Formula & Space group & System & Theory & Remark & Result \\
\hline
SiF2N(CH3)2* → SiFN(CH3)2* + F* on Si/Ti-terminated Ti5Si3(0001) & - & - & optB88-vdW//rev-vdW-DF2 & the same calculation in rev-vdW-DF2 missed its lab check; the program warned about an electronic state; the barrier may be too low, as DFT didn't follow the whole path & activation barrier from the adsorbed reactant 0.56 eV \\
amorphous Ga-Zn oxide (Ga:Zn = 2:1) & - & O atom (bonded to 1 Ga and 2 Zn; 2.84 Å from the defect) at an O vacancy (charge +2; the missing O was bonded to 2 Ga and 1 Zn; nearest metals Zn at 2.2 Å, Ga at 2.9 Å, Ga at 3.4 Å, Ga at 3.4 Å and Zn at 3.4 Å) & HSE06 on r²SCAN geometries & such values missed their lab check; a learned potential made the glass; includes a lasting rearrangement of the glass & quadrupole coupling C_Q of ¹⁷O 4.82 MHz \\
interfacial S in the Mo(110)/N-TaN(0001) coincidence interface (N-terminated TaN, WC structure type) & - & on the most strongly compressed Mo site, 1.05 nm²/solute, 15:14 matched surface cells, rotated 0.4°, TaN strained by 1.4%/-0.7% & r2SCAN meta-GGA & not checked against measurements; an idealized interface, with no sites tried inside the TaN; the solute relaxes over 1 Å off that site & segregation energy from a substitutional site in bulk Mo (negative if bound) -0.24 eV \\
monoclinic ZrO2 & P21/c & Os on Zr's site, charge 0, spin 1, about C1 symmetry, nucleus: Zr with 7 O at 2.04 to 2.31 Å, 3.41 Å from the atom with the most spin & PBEsol on HSE06 geometries & - & net spin on the atom (in its Voronoi cell) 0.005 electrons \\
HfO2/SiO2 on a (110)-oriented silicon substrate & - & Hf atom (bonded to 6 O at 1.94 to 2.44 Å; 2.0 Å from the defect's centre; 3.4 Å into the amorphous HfO2 from the SiO2/HfO2 interface nearest the channel's upper face) at an O vacancy (charge +2; 3.5 Å into the amorphous HfO2 from the SiO2/HfO2 interface nearest the channel's upper face) in a stack & HSE06 ΔSCF & atoms' shifts narrowly missed their lab check; one small model of the interface; includes a wider rearrangement of the stack; atoms move off their sites; the defect has rebonded away from its first site; without the defect, a final state kept from drawing electrons into an empty level; a final state kept from drawing electrons into an empty level; the frozen core made Hf's shifts 21% too large in test molecules & core-level Hf 4f binding-energy shift (relative to the same atom without the defect) 0.56 eV \\
N on O's site near the interface of amorphous Al2O3 on amorphous In3GaZn2O8 & - & 0.2 Å into the amorphous Al2O3 from interface 1, at a site bonded to 3 Al & r2SCAN meta-GGA & one site in one model; shallow levels aren't counted & stable charge with the Fermi level at the VBM of amorphous In3GaZn2O8 2 e; stable charge with the Fermi level at the CBM of amorphous In3GaZn2O8 -1 e \\
amorphous In-Ga-Zn oxide (In:Ga:Zn = 4:1:1) & - & O atom (bonded to 4 In; 2.97 Å from the defect) at interstitial H (charge -1; as a hydroxyl; nearest metals In at 2.6 Å, In at 2.7 Å, In at 2.7 Å, In at 3.0 Å and In at 3.1 Å) & HSE06 on r²SCAN geometries & such values missed their lab check; a learned potential made the glass; it may ionize in a larger cell; metals trap two of the electrons, and in HSE06 such forms are almost never as stable as charge +1 & quadrupole coupling C_Q of ¹⁷O -2.09 MHz \\
N_O-H complex near the a-Al2O3/a-InGaZnO4 interface & - & 0.6 Å from interface 2 on the amorphous InGaZnO4 side & HSE06 hybrid DFT & one site in one model; the passivant doesn't stay bonded at the defect; this method missed its lab check & isotropic N-14 hyperfine coupling of the atom with the most spin (charge state +5) 44.1 MHz \\
beta-N4Si3 & - & C substitutional on N, C at the 2c N site on the threefold axis, relaxed off-centre, charge +1, free-carrier scattering excluded, defect density 1×10²⁰ cm⁻³ & r²SCAN + T-matrix and Boltzmann transport & this method missed its lab check on dopants that give free carriers; the defect's scattering is probably a little low; this method makes the pure crystal's conductivity far too high & mean phonon-defect scattering rate from the force-constant change alone (2 THz) 0.27 ns⁻¹; mean phonon-defect scattering rate from the force-constant change alone (3 THz) 2.9 ns⁻¹; mean phonon-defect scattering rate from the force-constant change alone (4 THz) 4.0 ns⁻¹; mean phonon-defect scattering rate from the force-constant change alone (6 THz) 53 ns⁻¹; mean phonon-defect scattering rate from the force-constant change alone (8 THz) 79 ns⁻¹; mean phonon-defect scattering rate from the force-constant change alone (12 THz) 91 ns⁻¹ \\
Ge-N bond breaking by aqueous HCl etchant on surface-oxidized Ge nitride (surface cluster model GeF3-NHGe(OH)3) & - & explicit solvation by 3 extra waters, 1 molar etchant in preassociated form, associative channel & PBE0-D3(BJ)/SMD//B3LYP-D4 & this method missed its lab check & Gibbs energy of the reactant complex relative to the separated reactants (25 °C) 13.0 kJ/mol; Gibbs energy of the first intermediate relative to the separated reactants (adduct, 25 °C) -20.7 kJ/mol; Gibbs energy of the second transition state relative to the separated reactants (H transfer, 25 °C) -14.6 kJ/mol; Gibbs energy of the second intermediate relative to the separated reactants (adduct, 25 °C) -23.9 kJ/mol; Gibbs energy of the third transition state relative to the separated reactants (Ge-O forms, 25 °C) -12.3 kJ/mol; Gibbs energy of the third intermediate relative to the separated reactants (adduct, 25 °C) -60.2 kJ/mol \\
the reaction Co(iPr-amd)2(g) + 2/3 Si3H8(g) → CoSi2(s) + 4 CH3CCH(g) + 2 CH3CN(g) + 26/3 H2(g) + N2(g) & - & iPr-amd: N,N'-diisopropylacetamidinate & RPBE//rev-vdW-DF2 & this method missed its lab check, putting depositions too far uphill & electronic reaction energy 8.63 eV; reaction free energy with each gas at 1 bar (200 °C) -2.94 eV; reaction free energy with each gas at 1 bar (300 °C) -4.93 eV; reaction free energy with each gas at 1 bar (400 °C) -6.93 eV \\
orthorhombic N2OSi2 & Cmc2_1 & complex formed by a F substitutional on O and a N-on-O antisite defect, charge +1, spin 1/2, about Cs symmetry, nucleus: Si with 1 O at 1.62 Å and 3 N at 1.71 to 1.74 Å, 4.18 Å from the atom with the most spin, mean of 2 alike & r²SCAN on HSE06 geometries & the isotropic part lacks core polarization & isotropic ²⁹Si hyperfine coupling a -3.48 MHz; axial ²⁹Si hyperfine coupling b (A∥ = a + 2b) -0.55 MHz \\
interstitial Co atom in amorphous SiOC with 9% C and no H & - & defect charge +2, energetically preferred site of each cell, arithmetic mean over cells & r2SCAN meta-GGA & this method missed its lab check; the glass is a bond-switching model & distance from Co to its nearest atom 1.94 Å \\
exchange reaction Sn(CH3)4(g) + SiCl(CH3)3(g) → Sn(CH3)3Cl(g) + Si(CH3)4(g) & - & - & CCSD(T)//ωB97X-D3(BJ) & not checked against measurements & reaction enthalpy at 298 K -13.2 kJ/mol \\
(100)-oriented molybdenum with 2.5 × 10¹⁴ fluorine atoms/cm² added to its bare surface & - & recoil ejection of MoF from the surface, MoF with its shared ligands kicked outward normal to the surface, its Mo bonded to 9 surface Mo atoms and its F atoms making 1 bonds to surface Mo, Mo 1.67 Å under the uppermost atom, 0.79 nm², 0 K, one run at 7.908 eV recoil & r²SCAN molecular dynamics & - & rise of the MoF (at 15.34 fs) 0.54 Å; rise of the MoF (at 31.86 fs) 1.05 Å; rise of the MoF (at 50.37 fs) 1.54 Å; rise of the MoF (at 73.57 fs) 2.06 Å; rise of the MoF (at 96.45 fs) 2.51 Å; rise of the MoF (at 128.17 fs) 3.02 Å \\
rock salt PbSe & Fm-3m & Ru substitutional on Pb & DD-RSH-CAM & this method missed its lab check & highest stable charge 1 e; lowest stable charge 0.00 e \\